Computed values

copper titanium tungsten selenide (Cu6TiWSe8) (F-43m); PET-OMAD-S (machine-learned potential); wavenumber of the lowest-lying optical phonon at the Brillouin zone centre (negative if imaginary) 31.49 1/cm
Ca2CrO3Cl (P4/nmm); PET-OMat-S+D3(BJ) (machine-learned potential); wavenumber of the lowest-lying optical phonon at the Brillouin zone centre (negative if imaginary) -37.54 1/cm
AgAlGeSe4 (I-4); r2SCAN; wavenumber of the lowest-lying optical phonon at the Brillouin zone centre (negative if imaginary) 49.28 1/cm
NaAlAsH (P6_3mc); r2SCAN; wavenumber of the lowest-lying optical phonon at the Brillouin zone centre (negative if imaginary) 60.40 1/cm
chloranil (C6Cl4O2), at 3 GPa; r2SCAN+D3(BJ); wavenumber of the lowest-lying optical phonon at the Brillouin zone centre (negative if imaginary) 28.27 1/cm
In3GaP3Bi (Cm); PBEsol; wavenumber of the lowest-lying optical phonon at the Brillouin zone centre (negative if imaginary) 18.92 1/cm; R at 589 nm 40.55 %; refractive index n (λ = 589 nm) 4.050; k (589 nm) 1.321; refractive index n (λ = 193 nm) 0.969; k (193 nm) 2.312
TiSiO4 (titanium orthosilicate) (F-43m); HSE06; wavenumber of the lowest-lying optical phonon at the Brillouin zone centre (negative if imaginary) 32.63 1/cm
Hf-Ti-Ag compound HfTiAg (P4/nmm); MACE-MPA-0 (machine-learned potential); wavenumber of the lowest-lying optical phonon at the Brillouin zone centre (negative if imaginary) 74.71 1/cm
C4HClN2S2 (P2_1/c); PET-OMat-S+D3(BJ) (machine-learned potential); wavenumber of the lowest-lying optical phonon at the Brillouin zone centre (negative if imaginary) 31.21 1/cm
Co-Cu compound CoCu7 (Fm-3m); PBEsol (remark: not the ground state); wavenumber of the lowest-lying optical phonon at the Brillouin zone centre (negative if imaginary) 126.0 1/cm
SrCaP4O8 (Cm); MACE-MPA-0+D3(BJ) (machine-learned potential); wavenumber of the lowest-lying optical phonon at the Brillouin zone centre (negative if imaginary) -395.9 1/cm
SrPt2SiGe (I4mm); PBEsol; wavenumber of the lowest-lying optical phonon at the Brillouin zone centre (negative if imaginary) 49.53 1/cm
Ta-Co-Ni-Al compound TaCoNiAl (F-43m); HSE12s; wavenumber of the lowest-lying optical phonon at the Brillouin zone centre (negative if imaginary) 69.16 1/cm
Fe-Co-Pd-Ni compound Fe4CoPd2Ni (I4/mmm); SevenNet-l3i5 (machine-learned potential); wavenumber of the lowest-lying optical phonon at the Brillouin zone centre (negative if imaginary) -134.1 1/cm
cadmium mercury telluride (Cd2Hg3Te5) (I-4m2); PET-OMat-S (machine-learned potential); wavenumber of the lowest-lying optical phonon at the Brillouin zone centre (negative if imaginary) 22.38 1/cm
Co2SSe (I-42d); AM05; wavenumber of the lowest-lying optical phonon at the Brillouin zone centre (negative if imaginary) -119.4 1/cm
Sc-Co-Cu compound Sc3CoCu2 (P4/mmm); PET-OMat-S (machine-learned potential); wavenumber of the lowest-lying optical phonon at the Brillouin zone centre (negative if imaginary) 91.64 1/cm
SrMg5 (P6/mmm); HSE06; wavenumber of the lowest-lying optical phonon at the Brillouin zone centre (negative if imaginary) 69.01 1/cm
AuVO3 (R-3); PET-MAD-S 1.6 (machine-learned potential); wavenumber of the lowest-lying optical phonon at the Brillouin zone centre (negative if imaginary) 45.59 1/cm
Mg3PN3 (P6_3/mmc); PBEsol; wavenumber of the lowest-lying optical phonon at the Brillouin zone centre (negative if imaginary) -425.6 1/cm
NaLi2MoO4 (I-42m); PET-OMat-S (machine-learned potential) (remark: doubtful: it relaxed to a cell whose proportions differ from the given one's by over 8%); wavenumber of the lowest-lying optical phonon at the Brillouin zone centre (negative if imaginary) 143.8 1/cm
Hf-Rh compound HfRh5 (Cmmm); PBEsol; wavenumber of the lowest-lying optical phonon at the Brillouin zone centre (negative if imaginary) 124.9 1/cm
Ti-Co-Ni-Al compound Ti2Co3Ni2Al3 (P4mm); PET-OMat-S (machine-learned potential); wavenumber of the lowest-lying optical phonon at the Brillouin zone centre (negative if imaginary) 75.64 1/cm
lead cadmium tin sulfide (Pb2CdSnS4) (R3m); PET-MAD-S 1.6 (machine-learned potential); wavenumber of the lowest-lying optical phonon at the Brillouin zone centre (negative if imaginary) 33.52 1/cm
U-Hg compound UHg2 (P6/mmm); HSE06 (remark: doubtful); wavenumber of the lowest-lying optical phonon at the Brillouin zone centre (negative if imaginary) 50.87 1/cm
Ir-Ni compound IrNi8 (I4/mmm); SevenNet-l3i5 (machine-learned potential); wavenumber of the lowest-lying optical phonon at the Brillouin zone centre (negative if imaginary) 126.0 1/cm
Co-Pd-Ni-Fe compound CoPd4Ni2Fe (P4mm); MACE-MPA-0 (machine-learned potential); wavenumber of the lowest-lying optical phonon at the Brillouin zone centre (negative if imaginary) 67.19 1/cm
ZrPd2NiGe2 (P-4m2); SevenNet-l3i5 (machine-learned potential); wavenumber of the lowest-lying optical phonon at the Brillouin zone centre (negative if imaginary) 31.67 1/cm
Cs2SnF2Br4 (C2/m); SevenNet-0+D3(BJ) (machine-learned potential); wavenumber of the lowest-lying optical phonon at the Brillouin zone centre (negative if imaginary) -27.01 1/cm
BeAg2GeS4 (I-42m); PBEsol; wavenumber of the lowest-lying optical phonon at the Brillouin zone centre (negative if imaginary) 51.92 1/cm
SnSi5N8 (F-43m); GFN1-xTB (tight binding); wavenumber of the lowest-lying optical phonon at the Brillouin zone centre (negative if imaginary) 169.4 1/cm
Ta-Zr-Co compound TaZr3Co4 (Pmmm); MACE-MPA-0 (machine-learned potential); wavenumber of the lowest-lying optical phonon at the Brillouin zone centre (negative if imaginary) -52.37 1/cm